Simulation summary

* (0001)-oriented β-Si3N4 with 6.0 NH2 and 6.0 NH surface species per nm², band of the twist of CH2 bonded to C and Si (mixed with the rock of CH3 bonded to C; the lower in wavenumber of 2 such; one mode per cell) at the reacting site after the step N-H* + Si(nPr)Cl3 → N-Si(nPr)Cl2* + HCl, cell covering 1.5 square nanometres: r2SCAN+rVV10 (remark: the product may have lower forms) share of the named motion in the band 42 %
* OH-terminated α-Al2O3(0001) with 15.3 bridging OH nm⁻², band of the bend of OH bonded to two Al and Hf (mixed with the symmetric Hf-O stretch of O bonded to two Al and Hf; the 2nd highest in wavenumber of 3 such; 2 modes per cell) at the reacting site after the step O-H* + O-HfCl3* → (O)2HfCl2* + HCl (earlier: HfCl4 binds at O-H and loses Cl as HCl), cell covering 1.4 square nanometres: r2SCAN+rVV10 (remark: the product may have lower forms) share of the named motion in the band 43 %
* amorphous Si2N2O surface terminated with 1.7 NH2, 3.4 OH and 3.4 NH groups per nm², band of the bend of OH bonded to Si (mixed with the rock of NH2 bonded to Si; the 3rd highest in wavenumber of 3 such; one mode per cell), cell covering 1.2 square nanometres: r2SCAN+rVV10 (remark: one small patch, and a learned potential made the glass) share of the named motion in the band 39 %
* uncovered (111) face of copper, band of the bend of NH bonded to C and two Cu (mixed with the skeletal bend at CH bonded to two C; skeletal bend at C bonded to two C and N; the 4th highest in wavenumber of 4 such; one mode per cell) at the reacting site after the step aniline → NHPh* + H* (aniline dissociates at a bond to H), cell covering 0.9 square nanometres: r2SCAN+rVV10 (remark: the product may have lower forms) share of the named motion in the band 27 %
* hydroxyl-bearing (111) face of In2O3 (bixbyite structure) with 3.4 OH per nm² in bridging sites, band of the antisymmetric Hf-Cl stretch of Cl bonded to Hf (mixed with the skeletal bend at In bonded to six O; antisymmetric In-O stretch of OH bonded to three In; the lower in wavenumber of 2 such; one mode per cell) at the reacting site after the step O-H* + HfCl4 → O-HfCl3* + HCl, cell covering 1.8 square nanometres: r2SCAN+rVV10 (remark: the product may have lower forms; less sure, as it couples to atoms that were held) share of the named motion in the band 48 %
* AlN(0001) slab with its topmost Al atoms present as 75% Al–OH and 25% Al–H2O, band of the torsion of OH bonded to Al (mixed with the torsion of OH2 bonded to Al; one mode per cell), cell covering 1.0 square nanometres: r2SCAN+rVV10 (remark: the slab has an unscreened polarization field; noisy force constants) share of the named motion in the band 59 %
* (101)-oriented alpha-cristobalite SiO2 with 4.9 Q3 Si-OH surface sites per nm², band of the skeletal bend at C bonded to Mo and O (mixed with the skeletal bend at Mo bonded to five C and O; antisymmetric Mo-C stretch of C bonded to Mo and O; the 4th highest in wavenumber of 4 such; 5 modes per cell) at the reacting site after the step Mo(CO)6 → Mo(CO)5* + CO, cell covering 1.6 square nanometres: r2SCAN+rVV10 (remark: the product may have lower forms; less sure, as it couples to atoms that were held) share of the named motion in the band 52 %
* fluorinated hexagonal La2O3(0001), with 15.0 F per nm², band of the La-F stretch of F bonded to three La (one mode per cell), 1.2 nm² cell: r2SCAN+rVV10 (remark: one of several forms of this termination; less sure, as it couples to atoms that were held) share of the named motion in the band 20 %